Compound & System & Method & Result \\
\hline
encounter complex for gas-phase formation of Mo(N(CH3)2)Cl4 and SiH3Cl from MoCl5 and SiH3N(CH3)2 by ligand exchange & in the doublet electronic state & ωB97X-D3(BJ) & length of the Mo–Cl bond that is cleaved in the reaction 2.28 Å; Mayer bond index of the Mo-Cl bond that the reaction cleaves 1.09; length of the Si–N bond that is cleaved in the reaction 1.81 Å; Mayer bond index of the Si-N bond that the reaction cleaves 0.85; Mo–N separation for the bond created by the reaction 2.36 Å; MBO of the Mo–N bond that forms in the reaction 0.38 \\
gaseous MoCl2(OEt) & name: dichloro(ethoxo)molybdenum & ωB97X-D3(BJ) & molybdenum–chlorine distance (centre to ligand) 2.271 Å; d(Mo–O) 1.841 Å; Cl–Mo–Cl angle 123 degrees; Cl-Mo-O bond angle 118 degrees \\
the transition state of the gas-phase ligand exchange MoOCl4 + AlI3 → MoOCl3I + AlClI2 & singlet path & ωB97X-D3(BJ) & d(Mo–Cl) of the breaking bond 3.40 Å; Mayer bond order of the breaking Mo–Cl bond 0.14; d(Al–I) of the breaking bond 2.68 Å; Mayer bond order of the breaking Al–I bond 0.56; forming Mo–I bond length 2.80 Å; Mayer bond order (MBO) of the Mo–I bond being formed 0.83 \\
gaseous MoCl⁺ & quintet, cation of: molybdenum monochloride & ωB97X-D3(BJ) & d(Mo–Cl) 2.210 Å \\
encounter complex for gas-phase conversion of MoOCl3 and Al(CH3)3 into MoO(CH3)Cl2 and Al(CH3)2Cl by ligand exchange & in the doublet electronic state & ωB97X-D3(BJ) & length of the Mo–Cl bond that is cleaved in the reaction 2.28 Å; Mayer bond index of the Mo-Cl bond that the reaction cleaves 1.10; length of the Al–C bond that is cleaved in the reaction 2.22 Å; Mayer bond index of the Al-C bond that the reaction cleaves 0.40; Mo–C separation for the bond created by the reaction 2.24 Å; MBO of the Mo–C bond that forms in the reaction 0.80 \\
the gas-phase ligand exchange MoO2Cl2 + Al(C2H5)3 → MoO2(C2H5)Cl + Al(C2H5)2Cl & - & ωB97X-D3(BJ) & distance between the Mo and Cl atoms of the reacting bond in the first reactant 2.24 Å; MBO(Mo–Cl) for the reacting bond in the first reactant 1.00; q_Hirshfeld(Mo) in the first reactant 0.89 e; r(Al-C) for the reacting bond of reactant 2 1.96 Å; Mayer's bond order for the reacting aluminum-carbon bond in the second-listed reactant 1.03; q(Al) (Hirshfeld, second reactant) 0.57 e \\
gas-phase conversion of MoO2I2 to MoO2ClI via protonolysis by HCl with release of HI & - & ωB97X-D3(BJ) & newly formed Mo–Cl bond distance in product 1 2.24 Å; Mayer bond order of the new Mo-Cl bond in the first product 1.00; Hirshfeld partial charge on the Mo atom of the first product 0.82 e; H-I bond length in the second product (bond formed by the reaction) 1.61 Å; Mayer bond order (MBO) of the newly formed H–I bond in the second product 0.99 \\
vapor-phase ligand metathesis of MoCl5 with SiH2Cl2 giving MoHCl4 and SiHCl3 & - & ωB97X-D3(BJ) & distance between the Mo and Cl atoms of the reacting bond in the first reactant 2.28 Å; MBO(Mo–Cl) for the reacting bond in the first reactant 1.13; q_Hirshfeld(Mo) in the first reactant 0.65 e; r(Si-H) for the reacting bond of reactant 2 1.47 Å; Mayer's bond order for the reacting silicon-hydrogen bond in the second-listed reactant 0.94; q(Si) (Hirshfeld, second reactant) 0.35 e \\
gaseous MoCl2⁺ & quartet, cation of: molybdenum dichloride & ωB97X-D3(BJ) & molybdenum–chlorine distance (centre to ligand) 2.158 Å; Cl–Mo–Cl angle 129 degrees \\
the gas-phase silylation MoOCl4 + Si2Cl6 → MoO(SiCl3)Cl3 + SiCl4 & - & ωB97X-D3(BJ) & distance between the Mo and Cl atoms of the reacting bond in the first reactant 2.27 Å; MBO(Mo–Cl) for the reacting bond in the first reactant 1.09; q_Hirshfeld(Mo) in the first reactant 0.82 e; Si-Si bond length (reacting bond, second reactant) 2.31 Å; Mayer bond order of the reacting Si–Si bond in the second reactant 0.90; Hirshfeld partial charge on Si at the reaction site of the second reactant 0.24 e \\
reactant-side complex in the vapor-phase MoCl5 + SiH3OSiOSiH3 reaction producing Mo(SiCl(OSiH3)2)Cl4 & doublet; second reactant: a molecular model of a twofold Si, which is a silylene; surface modeled: silica & ωB97X-D3(BJ) & length of the Mo–Cl bond that is cleaved in the reaction 2.40 Å; Mayer bond index of the Mo-Cl bond that the reaction cleaves 0.83; Mo–Si separation for the bond created by the reaction 3.28 Å; MBO of the Mo–Si bond that forms in the reaction 0.04; Si–Cl separation for the bond created by the reaction 2.60 Å; MBO of the Si–Cl bond that forms in the reaction 0.39 \\
vapor-phase ligand metathesis of MoF6 with SiCl4 giving MoClF5 and SiCl3F & - & ωB97X-D3(BJ) & newly formed Mo–Cl bond distance in product 1 2.24 Å; Mayer bond order of the new Mo-Cl bond in the first product 1.19; Hirshfeld partial charge on the Mo atom of the first product 1.06 e; Si-F bond length in the second product (bond formed by the reaction) 1.58 Å; Mayer bond order (MBO) of the newly formed Si–F bond in the second product 1.18; partial atomic charge of silicon in the second product (Hirshfeld method) 0.42 e \\
complex formed between MoOCl4 and HOSiH2OSiH2OH in the gas phase before they react to yield MoO(OSiH2OSiH2OH)Cl3 and HCl & singlet; second reactant: a molecular model of a pair of neighbouring silanols; surface modeled: silica & ωB97X-D3(BJ) & length of the Mo–Cl bond that is cleaved in the reaction 2.34 Å; Mayer bond index of the Mo-Cl bond that the reaction cleaves 0.96; length of the H–O bond that is cleaved in the reaction 0.97 Å; Mayer bond index of the H-O bond that the reaction cleaves 0.91; Mo–O separation for the bond created by the reaction 2.40 Å; MBO of the Mo–O bond that forms in the reaction 0.22 \\
the gas-phase ligand exchange MoO2I2 + AlCl3 → MoO2ClI + AlCl2I & - & ωB97X-D3(BJ) & newly formed Mo–Cl bond distance in product 1 2.24 Å; Mayer bond order of the new Mo-Cl bond in the first product 1.00; Hirshfeld partial charge on the Mo atom of the first product 0.82 e \\
gas-phase reaction MoCl5 + Si(OH)(NH2)3 → Mo(OSi(NH2)3)Cl4 + HCl & second reactant: a molecular model of a silanol on nitride; surface modeled: silicon nitride & ωB97X-D3(BJ) & distance between the Mo and Cl atoms of the reacting bond in the first reactant 2.28 Å; MBO(Mo–Cl) for the reacting bond in the first reactant 1.13; q_Hirshfeld(Mo) in the first reactant 0.65 e; r(H-O) for the reacting bond of reactant 2 0.96 Å; Mayer's bond order for the reacting hydrogen-oxygen bond in the second-listed reactant 0.94 \\
the gas-phase ligand exchange MoO2Cl2 + SiH(CH3)3 → MoH(O)2Cl + SiCl(CH3)3 & - & ωB97X-D3(BJ) & distance between the Mo and Cl atoms of the reacting bond in the first reactant 2.24 Å; MBO(Mo–Cl) for the reacting bond in the first reactant 1.00; q_Hirshfeld(Mo) in the first reactant 0.89 e; r(Si-H) for the reacting bond of reactant 2 1.49 Å; Mayer's bond order for the reacting silicon-hydrogen bond in the second-listed reactant 0.94; q(Si) (Hirshfeld, second reactant) 0.36 e \\
intermediate in the gas-phase exchange of ligands between MoCl4 and BH3 to give MoHCl3 and BH2Cl & spin multiplicity 3, containing both old and new bonds & ωB97X-D3(BJ) & length of the Mo–Cl bond that is cleaved in the reaction 2.57 Å; Mayer bond index of the Mo-Cl bond that the reaction cleaves 0.40; length of the B–H bond that is cleaved in the reaction 1.27 Å; Mayer bond index of the B-H bond that the reaction cleaves 0.68; Mo–H separation for the bond created by the reaction 1.95 Å; MBO of the Mo–H bond that forms in the reaction 0.27 \\
the transition state of the gas-phase reaction MoOCl4 + Si(NH2)(OSiH3)3 → MoO(NH2)Cl3 + SiCl(OSiH3)3 & singlet path; second reactant: a molecular model of an amino group on oxide; surface modeled: silicon oxynitride & ωB97X-D3(BJ) & d(Mo–Cl) of the breaking bond 2.64 Å; Mayer bond order of the breaking Mo–Cl bond 0.52; d(Si–N) of the breaking bond 1.92 Å; Mayer bond order of the breaking Si–N bond 0.85; forming Mo–N bond length 2.14 Å; Mayer bond order (MBO) of the Mo–N bond being formed 0.68 \\
gaseous MoCl(OH)⁺ & quartet, cation of: chloro(hydroxo)molybdenum & ωB97X-D3(BJ) & d(Mo–Cl) 2.174 Å; d(Mo–O) 1.785 Å; Cl-Mo-O bond angle 140 degrees \\
vapor-phase ligand metathesis of MoO2Cl2 with Si2H6 giving MoH(O)2Cl and SiH3SiH2Cl & - & ωB97X-D3(BJ) & distance between the Mo and Cl atoms of the reacting bond in the first reactant 2.24 Å; MBO(Mo–Cl) for the reacting bond in the first reactant 1.00; q_Hirshfeld(Mo) in the first reactant 0.89 e; r(Si-H) for the reacting bond of reactant 2 1.49 Å; Mayer's bond order for the reacting silicon-hydrogen bond in the second-listed reactant 0.95; Hirshfeld partial charge on Si at the reaction site of the second reactant 0.2 e \\
transition state (TS) of MoOCl4(g) + cyclo[OSiH2OSiH2](g) → MoO(OSiH2OSiH2Cl)Cl3(g) & singlet path; second reactant: a molecular model of a siloxane ring of two Si; surface modeled: silica & ωB97X-D3(BJ) & d(Mo–Cl) of the breaking bond 2.66 Å; Mayer bond order of the breaking Mo–Cl bond 0.52; d(Si–O) of the breaking bond 1.91 Å; Mayer bond order of the breaking Si–O bond 0.53; forming Mo–O bond length 2.00 Å; Mayer bond order (MBO) of the Mo–O bond being formed 0.51 \\
gas-phase reaction MoCl5 + cyclo[OSiH2OSiH2OSiH2OSiH2] → Mo(OSiH2OSiH2OSiH2OSiH2Cl)Cl4 & second reactant: a molecular model of a siloxane ring of four Si; surface modeled: silica & ωB97X-D3(BJ) & distance between the Mo and Cl atoms of the reacting bond in the first reactant 2.28 Å; MBO(Mo–Cl) for the reacting bond in the first reactant 1.13; q_Hirshfeld(Mo) in the first reactant 0.65 e; r(Si-O) for the reacting bond of reactant 2 1.63 Å; Mayer's bond order for the reacting silicon-oxygen bond in the second-listed reactant 1.12; Hirshfeld partial charge on Si at the reaction site of the second reactant 0.5 e \\
gaseous MoO2Cl2 & - & PBE0-D3(BJ) & central Mo to ligand Cl bond distance 2.246 Å; central Mo to ligand O bond distance 1.66 Å; intrinsic atomic orbital charge of the central Mo atom 1.57 e; QTAIM charge on the central Mo atom 2.49 e \\
gas-phase reaction MoCl5 + Si(OCH3)(OSiH3)3 → Mo(CH3O)Cl4 + SiCl(OSiH3)3 & second reactant: a molecular model of a methoxy group; surface modeled: silica & ωB97X-D3(BJ) & distance between the Mo and Cl atoms of the reacting bond in the first reactant 2.28 Å; MBO(Mo–Cl) for the reacting bond in the first reactant 1.13; q_Hirshfeld(Mo) in the first reactant 0.65 e; r(Si-O) for the reacting bond of reactant 2 1.62 Å; Mayer's bond order for the reacting silicon-oxygen bond in the second-listed reactant 1.24; Hirshfeld partial charge on Si at the reaction site of the second reactant 0.6 e \\
the transition state of the gas-phase ligand exchange MoO2Cl2 + Al(C2H5)3 → MoO2(C2H5)Cl + Al(C2H5)2Cl & singlet path & ωB97X-D3(BJ) & d(Mo–Cl) of the breaking bond 2.23 Å; Mayer bond order of the breaking Mo–Cl bond 1.09; d(Al–C) of the breaking bond 2.01 Å; Mayer bond order of the breaking Al–C bond 0.90; forming Mo–C bond length 3.21 Å; Mayer bond order (MBO) of the Mo–C bond being formed 0.16 \\